Computed values

HSE predicts that a Si dangling bond (backed by three Si, a centre of the Pb family) near the interface of SiO2 on fully strained Si0.75Ge0.25(110) (a_∥ = a_Si) (1.0 Å from interface 1 on the Si0.75Ge0.25 side) (remark: one site in one model; this method failed its lab check on Si and SiC) has a transition level above valence band of Si0.75Ge0.25 (0/-1) of 0.64 eV.
HSE gives a Si vacancy near the interface of HfO2/SiO2 on Si0.75Ge0.25(001) strained to Si (7.3 Å into the Si0.75Ge0.25 from interface 1, the upper (001) face of Si0.75Ge0.25 against SiO2, at a site bonded to 2 Ge + 2 Si) (remark: one site in one model; a metastable level; not converged with the cell's size; this method missed its lab check) a transition level above valence band of Si0.75Ge0.25 (0/-1) of 0.36 eV, a transition level below conduction band of Si0.75Ge0.25 (0/-1) of 0.56 eV, a transition level above valence band of amorphous SiO2 (0/-1) of 4.60 eV, a transition level below conduction band of amorphous SiO2 (0/-1) of 2.87 eV, a transition level above valence band of amorphous HfO2 (0/-1) of 3.84 eV and a transition level below conduction band of amorphous HfO2 (0/-1) of 1.71 eV.